DFT results

When the gas-phase dissociation LuF2 → LuF + F is calculated with CCSD(T)//ωB97X-D3(BJ) (remark: not checked against measurements), the bond dissociation energy at 0 K is 5.71 eV.
We ran r2SCAN-D4//ωB97X-D3(BJ) on the gas-phase dissociation RuMeCl → RuCl + CH3 (remark: not checked against measurements; a ground state's spin is unsure) and found that its bond dissociation energy at 0 K is 2.29 eV.
We ran r2SCAN-D4//ωB97X-D3(BJ) on the gas-phase dissociation GaH(NEtMe) → Ga(NEtMe) + H (remark: not checked against measurements) and found that its bond dissociation energy at 0 K is 1.45 eV.
We ran CCSD(T)//ωB97X-D3(BJ) on the gas-phase dissociation TiCpCl2 → TiCpCl + Cl (remark: not checked against measurements) and found that its bond dissociation energy at 0 K is 4.56 eV.
When the gas-phase dissociation Cu(nacnac)(CO) → Cu(nacnac) + CO (nacnac: N,N'-dimethyl-2,4-pentanediiminato) is calculated with PBE0-D3(BJ)//ωB97X-D3(BJ) (remark: not checked against measurements), the bond dissociation energy at 0 K is 1.45 eV.
When the gas-phase dissociation Sb(SiMe3) → Sb + SiMe3 is calculated with CCSD(T)//ωB97X-D3(BJ) (remark: not checked against measurements), the bond dissociation energy at 0 K is 2.21 eV.
When the gas-phase dissociation BMe2(OCH2CF3) → BMe2 + OCH2CF3 is calculated with PBE0-D3(BJ)//ωB97X-D3(BJ) (remark: not checked against measurements), the bond dissociation energy at 0 K is 5.66 eV.
We ran r2SCAN-D4//ωB97X-D3(BJ) on the gas-phase dissociation SbH2(NMe2) → SbH(NMe2) + H (remark: not checked against measurements) and found that its bond dissociation energy at 0 K is 2.54 eV.
We ran ωB97M-V//ωB97X-D3(BJ) on cleavage of the SiH$_{2}$Si–H bond in gas-phase Si$_{2}$H$_{3}$ (parent molecule: disilenyl radical) (remark: not checked against measurements) and found that its bond dissociation energy at 0 K is 2.77 eV.
When the gas-phase dissociation FeCpEt(CO) → FeEt(CO) + Cp is calculated with ωB97M-V//ωB97X-D3(BJ) (remark: not checked against measurements; a ground state's spin is unsure), the bond dissociation energy at 0 K is 3.13 eV.
We ran B2GP-PLYP-D3(BJ)//ωB97X-D3(BJ) on the gas-phase dissociation As(OMe)2 → As(OMe) + OCH3 (remark: not checked against measurements) and found that its bond dissociation energy at 0 K is 3.04 eV.
When cleavage of the SbF–Br bond in gas-phase SbFBr is calculated with CCSD(T)//ωB97X-D3(BJ) (remark: not checked against measurements), the bond dissociation energy at 0 K is 2.70 eV.
When cleavage of the HfF$_{2}$Cl–F bond in gas-phase HfF$_{3}$Cl is calculated with B2GP-PLYP-D3(BJ)//ωB97X-D3(BJ) (remark: not checked against measurements), the bond dissociation energy at 0 K is 6.90 eV.
We ran PBE0-D3(BJ)//ωB97X-D3(BJ) on SiCl$_{2}$(AsH$_{3}$)(g) dissociating to SiCl$_{2}$(g) and AsH$_{3}$(g) (remark: not checked against measurements) and found that its bond dissociation energy at 0 K is 0.33 eV.
When the gas-phase dissociation P(iPr)Cl2 → P(iPr)Cl + Cl is calculated with r2SCAN-D4//ωB97X-D3(BJ) (remark: not checked against measurements), the bond dissociation energy at 0 K is 3.43 eV.
We ran PBE0-D3(BJ)//ωB97X-D3(BJ) on the gas-phase dissociation GeF4(SMe2) → GeF3(SMe2) + F (remark: not checked against measurements) and found that its bond dissociation energy at 0 K is 4.85 eV.
When the gas-phase dissociation SiF2(NHtBu) → SiF2 + NHtBu is calculated with B2GP-PLYP-D3(BJ)//ωB97X-D3(BJ) (remark: not checked against measurements), the bond dissociation energy at 0 K is 2.39 eV.
We ran r2SCAN-D4//ωB97X-D3(BJ) on the gas-phase dissociation GaMe2(AsH3) → GaMe2 + AsH3 (remark: not checked against measurements) and found that its bond dissociation energy at 0 K is 0.28 eV.
When cleavage of the Ge(O)H–H bond in gas-phase Ge(O)H$_{2}$ is calculated with CCSD(T)//ωB97X-D3(BJ) (remark: not checked against measurements), the bond dissociation energy at 0 K is 2.98 eV.
We ran r2SCAN-D4//ωB97X-D3(BJ) on the gas-phase dissociation Cu(OAc)2 → Cu(OAc) + OAc (remark: not checked against measurements) and found that its bond dissociation energy at 0 K is 3.83 eV.
When SiH$_{2}$(OH$_{2}$)(g) dissociating to SiH$_{2}$(g) and H$_{2}$O(g) is calculated with r2SCAN-D4//ωB97X-D3(BJ) (remark: not checked against measurements), the bond dissociation energy at 0 K is 0.68 eV.
When cleavage of the TaI$_{3}$–I bond in gas-phase TaI$_{4}$ is calculated with r2SCAN-D4//ωB97X-D3(BJ) (remark: not checked against measurements; includes a large, rough spin-orbit shift; a ground state's spin is unsure), the bond dissociation energy at 0 K is 3.16 eV.
When the gas-phase dissociation ReMe3 → ReMe2 + CH3 is calculated with r2SCAN-D4//ωB97X-D3(BJ) (remark: not checked against measurements), the bond dissociation energy at 0 K is 2.79 eV.
We ran ωB97M-V//ωB97X-D3(BJ) on Ru(CO)$_{3}$(PH$_{3}$)(g) dissociating to Ru(CO)$_{2}$(PH$_{3}$)(g) and CO(g) (remark: not checked against measurements) and found that its bond dissociation energy at 0 K is 1.68 eV.
We ran r2SCAN-D4//ωB97X-D3(BJ) on the gas-phase dissociation NsBu2 → CH3CHNCH(CH3)CH2CH3 + C2H5 (parent molecule: di-sec-butylaminyl radical) (remark: not checked against measurements) and found that its bond dissociation energy at 0 K is 0.73 eV.
When the gas-phase dissociation Me2NNH2 → NMe2 + NH2 (parent molecule: 1,1-dimethylhydrazine) is calculated with r2SCAN-D4//ωB97X-D3(BJ) (remark: not checked against measurements), the bond dissociation energy at 0 K is 2.24 eV.
We ran r2SCAN-D4//ωB97X-D3(BJ) on the gas-phase dissociation SnH3(NHtBu) → SnH3 + NHtBu (remark: not checked against measurements) and found that its bond dissociation energy at 0 K is 2.62 eV.
When Pd(CO)$_{4}$(g) dissociating to Pd(CO)$_{3}$(g) and CO(g) is calculated with r2SCAN-D4//ωB97X-D3(BJ) (remark: not checked against measurements), the bond dissociation energy at 0 K is 0.59 eV.
We ran PBE0-D3(BJ)//ωB97X-D3(BJ) on cleavage of the Se(NCO)–Cl bond in gas-phase SeCl(NCO) (remark: not checked against measurements) and found that its bond dissociation energy at 0 K is 2.52 eV.
When the gas-phase dissociation MeCHO → HCO + CH3 (parent molecule: acetaldehyde) is calculated with B2GP-PLYP-D3(BJ)//ωB97X-D3(BJ) (remark: not checked against measurements), the bond dissociation energy at 0 K is 3.47 eV.
When the gas-phase dissociation SnF2 → SnF + F is calculated with CCSD(T)//ωB97X-D3(BJ) (remark: not checked against measurements), the bond dissociation energy at 0 K is 5.26 eV.
We ran ωB97M-V//ωB97X-D3(BJ) on the gas-phase dissociation Ge(GeH3)Cl3 → Ge(GeH3)Cl2 + Cl (remark: not checked against measurements) and found that its bond dissociation energy at 0 K is 3.84 eV.